[ωB97X-D3(BJ)] gas-phase abstraction step [Ir(EtCp)(CO)2] + CH3 → [Ir(cyclo[C(CH2CH2)CHCHCHCH])(CO)2] + CH4: Ir Hirshfeld charge (first product) = 0.04 e, C-H bond length in the second product (bond formed by the reaction) = 1.10 Å, Mayer bond order (MBO) of the newly formed C–H bond in the second product = 1.00, net charge on C in the second product from Hirshfeld population analysis = -0.17 e
[PW6B95-D3(BJ)//ωB97X-D3(BJ)] reactant complex of the gas-phase ligand exchange Pt(CH3)2(cod) + Al(C2H5)3 → Pt(C2H5)(CH3)(cod) + Al(C2H5)2(CH3), singlet; cod: 1,5-cyclooctadiene (remark: not checked against measurements): enthalpy change from the free reactants at 298 K = -60.8 kJ mol⁻¹
[r2SCAN] GaN (space group P63mc), substitutional Zn on the Ga site at a mixed-type threading dislocation with b = a + c, slip vector 1/3⟨11-23⟩, slip plane (1-100), line sense [0001], minimum-energy core found, single defect in a cell 10.4 Å long along the line (remark: not checked against measurements): core-site defect level (0/-1) above bulk Ev = 0.93 eV, charge transition level ε(0/-1) in the bulk, relative to the VBM = 0.17 eV
[r2SCAN on r2SCAN+rVV10 geometries] clean Pt(111), Hf atom (bonded to 4 N, and to 2 Pt of the surface) of intact adsorbed Hf(NMe2)4, θ = 0.94 nm⁻²: ground-state Bader charge of Hf = 2.31 e, atoms-in-molecules (AIM) charge on Hf with the core vacancy present and its charge counted = 2.24 e, number of electrons gained by the adsorbate on core-hole formation from Bader analysis, which overestimates the charge transfer = 0.83
[r2SCAN molecular dynamics] wz-ZnO(10-10) (bare, then O exchanged for 2 F, 4.5/nm²), recoil ejection of ZnF from the surface, one trajectory at a recoil energy of 7.219 eV, collective outward-normal kick to ZnF including bridging ligands, 1 Zn-O, 4 Zn-F and 1 F-Zn surface bonds, Zn 0.88 Å below the highest atom, 1.34 nm² cell, 0 K, departing species defined as the kicked atoms and any ligands hanging on them, excluding any that split off (remark: may be off, as the trajectory didn't conserve energy well): F_restore on the departing fragment, t = 129.2 fs = 1.18 eV/Å, F_restore on the departing fragment, t = 164.12 fs = 0.12 eV/Å, F_restore on the departing fragment, t = 199.18 fs = -0.36 eV/Å, F_restore on the departing fragment, t = 235.18 fs = 0.12 eV/Å
[harmonic transition-state theory on r2SCAN+rVV10//rev-vdW-DF2] reaction Sc(MeCp)3* → Sc(MeCp)2* + (MeCp)* on Al/Sc-terminated Al3Sc(111) precovered with 3.4 C2H5 per nm², slab cell with a surface area of 2.03 nm² (remark: the same calculation in rev-vdW-DF2 missed its lab check on clean surfaces' barriers; the barrier may be too high, as the path starts above the reactants' lowest state; only an estimate, as no saddle converged; may be too fast, as any rise to the separated fragments isn't counted): log10 γ (reaction probability per gas-phase collision with the surface, no blocking by the layer, 300 °C) = -12.8
[DD-PBE0 on HSE06 geometries] ordered Hf0.5Zr0.5O2 (space group Pc), C on the O site next to C on the O site, polar orthorhombic phase, Hf and Zr in alternate (001) planes, charge +1, spin 1/2, on the O site with 2 Hf and 2 Zr at a mean 2.19 Å and the O site with 2 Hf and 2 Zr at a mean 2.19 Å, about C1 symmetry, nucleus: Zr with 5 O at 2.04 to 2.25 Å and 2 C at 2.24 to 2.27 Å, 2.24 Å from the atom with the most spin (remark: this charge is never the stable one): site spin magnetisation (Voronoi-cell integration) = 0.144 electrons
[r2SCAN] diffusion of the pair of substitutional Ti and a vacancy on Ni sites along the Σ5 (310)[001] symmetric tilt grain boundary in CsCl-type NiAl (remark: not checked against measurements; a lower path may exist): ΔEm ([001]) = 1.95 eV